Calculated properties

RPBE//rev-vdW-DF2 predicts that the reaction Hf(cyclo[CCHCHCHCH])Cp(NH)* → Hf(cyclo[CCHCHCHCH])(Cp)* + NH* on Hf/N-terminated HfN(100) (remark: this method puts whole depositions too far uphill) has a reaction energy for separately adsorbed reactants and products of 1.60 eV.

DFT-LDA gives the ZrSSe/ZrS$_2$ heterobilayer (ZrSSe on top, ordered Se-Zr-S from the bottom) under interlayer sliding from AbC AcB to AbC BaC stacking (site letters run upward, cations lowercase and anions uppercase, layers constrained to equal in-plane lattice constants) (remark: not checked against measurements) a theoretical interlayer shear strength, sliding out of AbC AcB stacking of 271 MPa.

HSE06 at r²SCAN's lattice predicts that the Al–O complex (AlC–OC) in diamond (carbon) (charge state -1, Cs symmetry) has a mean separation of the defect's oxygen atom from 2 neighbouring carbon atoms of 1.392 Å.

rev-vdW-DF2 gives the reaction Co(CO)3(NO)* → Co(CO)2(NO)* + CO* on Co/Si-terminated CoSi(100) precovered with 12.8 H per nm² (1.17 nm² cell) (remark: this method missed its lab check on clean surfaces' barriers; the layer rearranges into a higher form than its reference, and a lower one may exist; an adsorbed state may be short-lived; it may split as it lands; the barrier may be far too high, as the top wasn't joined to the reactant; no saddle, as the path falls straight to the products) a proposed-path barrier height above the adsorbed initial state of 0.26 eV.

HSE06 on r²SCAN+rVV10 geometries gives zinc- and silicon-codoped wurtzite AlN, with 16.7% and 16.7% of cation sites occupied, respectively (ε = +3% (biaxial), (0001) film, Al$_{32}$Zn$_8$Si$_8$N$_{48}$ SQS supercell, collective wurtzite-to-wurtzite inversion via the layered-hexagonal geometry) (remark: not checked against measurements) a switching barrier E$_b$ of 323.2 meV per formula unit.

DD-PBE0 on HSE06 geometries gives Ta on the Si site (TaSi) in zinc blende Si$_{0.5}$Ge$_{0.5}$ (an ordered alloy, charge -1, spin 1, about Td symmetry, nucleus: Ta with 4 Ge at 2.52 Å, part of the defect and with the most spin) (remark: transition-metal guests' couplings missed their lab check; much of the isotropic part may be the PAW potential's error; the PAW potential made test molecules' isotropic parts too large; the orbital term is left out, and may be large; the isotropic part lacks core polarization) a Fermi contact term of the ¹⁸¹Ta hyperfine coupling of -122 MHz.

rev-vdW-DF2 predicts that the reaction SiFN(CH3)2* → SiN(CH3)2* + F* on Si/Ti-terminated Ti5Si3(0001) (remark: not checked against measurements; the program warned about an electronic state) has a reaction energy for separately adsorbed reactants and products of -0.72 eV.

r²SCAN+rVV10 gives HBr/anatase-TiO$_2$(001) (coverage 1.6 nm⁻², clean starting surface) (1.28 nm² surface cell) (remark: a rebuilt layer, which a real surface needn't reach; the starting surface has a lower form) a ⟨q$_{Bader}$⟩, added H, CN_O = 1 of 0.62 e and a mean H-O bond length for added H bonded to 1 O of 0.974 Å.

r²SCAN+rVV10 predicts that a (001)-oriented SrTiO$_3$/SrZrO$_3$ perovskite superlattice ((1,3) stacking, σ = 0, Pc, pseudocubic setting, a ≤ b) (remark: not checked against measurements) has a lattice parameter a of 4.067 Å, a lattice parameter b of 4.067 Å, a length of lattice vector c of 4.044 Å, a V/f.u. of 66.89 Å3, a mean angle subtended at a shared anion by adjacent octahedral cations of 158.4 ° and a maximum lattice angle deviation from 90° of 0.1 °.

r2SCAN meta-GGA predicts that a Zn atom (bonded to 4 O; 2.82 Å from the defect) at an O vacancy (charge +2; the missing O was bonded to 4 Zn; nearest metals Zn at 2.4 Å, Zn at 2.8 Å, Zn at 3.0 Å, Zn at 3.1 Å and Ga at 3.6 Å) in amorphous phase of In-Ga-Zn-O with 1:3:6 cation stoichiometry (remark: such values missed their lab check; a learned potential made the glass; includes a lasting rearrangement of the glass) has a ⁶⁷Zn quadrupole coupling constant (C_Q) of 27.8 MHz and an electric-field-gradient (EFG) asymmetry η of 0.62.

HSE06 ΔSCF on r²SCAN+rVV10 geometries gives a C atom (in C6H14N; bonded to H, N and 2 C; one of 2 alike) of the adsorbed product of the step SiH3(NiPr2) → SiH3* + NiPr2* on bare Ge(100), with buckled dimers (p(2×2)) (coverage 0.78 per nm²) (remark: its lab check passed, but had no case like this; the product may have lower forms) a binding energy E$_b$ of the carbon 1s level with respect to the vacuum level of the surface without adsorbates (calibrated to one measured line) of 290.33 eV.

PBE0-D3(BJ)//ωB97X-D3(BJ) predicts that the gas-phase reaction Hf(CH3O)(MeCp)2(CH3) + SiH3OSiOSiH3 → Hf(Si(CH3)(OSiH3)2)(CH3O)(MeCp)2 (second reactant: a molecular model of a twofold Si, which is a silylene; surface modeled: silica) (remark: not checked against measurements) has an activation enthalpy ΔH‡ at 298 K for the singlet pathway from isolated reactants of -16.2 kJ mol⁻¹.

DD-PBE0 on HSE06 geometries predicts that the Hf–vacancy complex (HfAl–VAl) in θ-alumina (charge +1, spin 3/2, on the Al site with 4 O at a mean 1.77 Å and the Al site with 4 O at a mean 1.77 Å, about Cs symmetry, nucleus: Al with 6 O at 1.81 to 2.01 Å, 3.51 Å from the atom with the most spin) (remark: the ground state is unsure) has a ²⁷Al C$_Q$ of -6.28 MHz and an atomic spin population (Voronoi partitioning) of -0.003 electrons.

optB86b-vdW on r²SCAN geometries predicts that Rh diffusion by exchange with a vacancy in zirconium diboride (ZrB$_2$) in P6/mmm (occupying the Zr lattice site, associated with a missing Zr atom) (remark: not checked against measurements; may not be converged with the cell's size) has an impurity–vacancy binding energy (positive if attractive) of 0.49 eV.

HSE06 hybrid DFT gives the Be–vacancy complex (BeAl–VN) in wurtzite aluminum nitride (spin magnetic moments of 0 and 1 μB in charge states 0 and -1, respectively) (remark: such energies were too low in their lab check) a vertical electron photoionization energy of the defect in charge state -1 of 1.34 eV and an E$_{em}$ for hole capture at q = -1 (vertical, if radiative) of 4.26 eV.

ωB97M-V/SMD//B3LYP-D4 predicts that the second intermediate in the aqueous cleavage of the Si-N bond of Si(NH2)(OH)2-NHSiH3 (a cluster model of silicon nitride) by HF with H3PO4 (3 further explicit waters, etchant at 1 mol/L, its parts already together, associative path; at this point: adduct) has a Si(central)–N(leaving) Wiberg index of 0.44, an IAO-derived charge of the silicon center of 1.84 e and a partial charge on the leaving nitrogen from intrinsic atomic orbital analysis of -0.93 e.

PBEsol at r²SCAN's lattice gives the S–vacancy complex (SO–VZn) in wurtzite zinc oxide (charge -2, Cs symmetry, local vibrational mode: the 3rd highest of 4 found about its light atoms, mainly a stretch of Zn-S, in a phonon gap) (remark: its lab check passed, but had no case like this) a ν$_{harm}$ of 314 cm-1.

r2SCAN meta-GGA gives an In atom (bonded to 6 O; 2.99 Å from the defect) at interstitial H (charge +1; as a hydroxyl; nearest metals In at 2.4 Å, In at 2.6 Å, In at 2.7 Å, In at 2.9 Å and In at 3.0 Å) in amorphous In$_2$O$_3$ (a-In$_2$O$_3$) (remark: such values missed their lab check, which had only other elements; a learned potential made the glass) a ¹¹⁵In quadrupole coupling C_Q (eQV_zz/h) of 232 MHz and an electric-field-gradient (EFG) asymmetry η of 0.72.

r2SCAN meta-GGA gives an O vacancy near the interface of amorphous HfO2 on amorphous InGaZnO4 (1.1 Å into the amorphous HfO2 from interface 1) (remark: one site in one model; one charge is only metastable; the defect moves or rebonds away from this site; a lower state of another sort isn't counted; a lower structure may be missing; the same calculation in HSE06 missed its lab check) an E$_t$ − E$_v$ (+2/+1), a-InGaZnO$_4$ of 4.99 eV and an E$_t$ − E$_v$ (+2/0), a-InGaZnO$_4$ of 4.03 eV.

HSE06 hybrid DFT gives an O vacancy in amorphous Sn-Zn oxide (Sn:Zn = 1:2) (mean over 5 sites with 1 Sn + 2 Zn around the O site, Fermi level at the conduction band minimum, against ½O2) (remark: a learned potential made the glass; not checked against measurements; some of its traps are shallow in r2SCAN, and may ionise in a larger cell) a formation energy at charge 0 of 2.96 eV.

ωB97M(2) with measured sublimation enthalpies gives the reaction Ru(hfac)2(CO)2(g) + 12 O3(g) + 5 H2(g) → Ru(s) + 6 CO2(g) + 6 CO(g) + 12 O2(g) + 12 HF(g) (hfac: hexafluoroacetylacetonate) (remark: the same calculation in ωB97M-V missed its lab check) an enthalpy of reaction at 298 K of -49.75 eV.

DFT (PBEsol) predicts that diffusion of the pair of substitutional Cl and a vacancy on Si sites along the coincidence interface of tetragonal MoSi2(110) with Si-terminated 3C-SiC(111) (4:9 coincidence cell, rotation angle 0.1°, SiC strained by -2% and -2.3%) (remark: the same calculation in r2SCAN missed its lab check; an idealized interface) has a defect segregation energy with respect to bulk MoSi$_2$ (negative = bound) of -2.73 eV.

HSE06 on r²SCAN geometries gives a Zn atom (bonded to 5 O; to 4 O without the defect; 2.48 Å from the defect) at interstitial H (charge +1; as a hydroxyl; nearest metals Zn at 2.5 Å, In at 2.8 Å, In at 2.9 Å, In at 2.9 Å and In at 3.0 Å) in amorphous In-Ga-Zn oxide (In:Ga:Zn = 10:1:1) (remark: such values missed their lab check; a learned potential made the glass) a ⁶⁷Zn quadrupole coupling constant (C_Q) of 16.0 MHz.

DFT (PBEsol) predicts that layered hexagonal AlN alloyed with Ca and Si (16.7% and 16.7% of the cation sublattice, respectively), flat layers imposed (ε$_{xx}$ = ε$_{yy}$ = 0% referred to the wurtzite phase's (0001) plane, one SQS realization, Al$_{32}$Ca$_8$Si$_8$N$_{48}$) (remark: the same calculation in HSE06 missed its lab check) has a calculated band gap (counting any defect levels) of 2.44 eV.